Computed values

| Crystal | Space group | Case | Method | Refractive index at 589 nm including spin-orbit coupling (for photon energies below the direct gap) | Optical birefringence at λ = 589 nm (spin-orbit interaction included, provided ħω is below the direct bandgap) |
|---|---|---|---|---|---|
| Pb<sub>3</sub>O<sub>2</sub>(OH)<sub>2</sub> | P-42<sub>1</sub>c | gap: HSE06, wavelength: 589, thickness: 500 | r²SCAN with spin-orbit coupling, by independent particles and with the shift to HSE06's gap, at 589 nm | 2.30 | 0.047 |